Crystal	System	Theory	Quadrupole coupling eQVzz/h of ⁶⁹Ga [MHz]	Net spin on the atom (in its Voronoi cell) [electrons]
monoclinic Ga$_{2}$O$_{3}$	nitrogen replacing oxygen, charge +2, spin 1/2, on the O site with 3 Ga at a mean 1.91 Å, about C1 symmetry, nucleus: Ga with 5 O at 1.90 to 2.00 Å, 2.98 Å from the atom with the most spin	r2SCAN on HSE06 geometries	28.0	0.006